1. reaction Ru(EtCp)(dmpd)(g) + 14 HCOOH(g) → Ru(s) + 28 CO(g) + 24 H2(g), dmpd: 2,4-dimethylpentadienyl: optB88-vdW//rev-vdW-DF2 (remark: this method missed its lab check, putting depositions too far uphill) reaction energy (electronic) 32.92 eV, Gibbs free energy change at 200 °C for gaseous reactants and products each at 1 bar 2.22 eV, Gibbs free energy change at 300 °C for gaseous reactants and products each at 1 bar -2.89 eV, Gibbs free energy change at 400 °C for gaseous reactants and products each at 1 bar -8.03 eV
2. reaction Mo(acac)3(g) + 3/2 SiH(CH3)3(g) → Mo(s) + 3 CH3CHCHC(CH3)O(g) + 3/2 SiH2(CH3)2(g) + 3/2 CO2(g), acac: acetylacetonate: r2SCAN+rVV10//rev-vdW-DF2 (remark: this method missed its lab check, putting depositions too far uphill) reaction energy (electronic) 4.23 eV, Gibbs free energy change at 200 °C for gaseous reactants and products each at 1 bar 1.12 eV, Gibbs free energy change at 300 °C for gaseous reactants and products each at 1 bar 0.53 eV, Gibbs free energy change at 400 °C for gaseous reactants and products each at 1 bar -0.06 eV
3. the reaction Rh(CH2CHCH2)(CO)2(g) + 3/2 N2H4(g) → Rh(s) + 3 HCN(g) + 2 CO(g) + 4 H2(g): RPBE//rev-vdW-DF2 (remark: this method missed its lab check, putting depositions too far uphill) reaction energy (electronic) 4.30 eV, Gibbs free energy change at 200 °C for gaseous reactants and products each at 1 bar -0.98 eV, Gibbs free energy change at 300 °C for gaseous reactants and products each at 1 bar -1.85 eV, Gibbs free energy change at 400 °C for gaseous reactants and products each at 1 bar -2.73 eV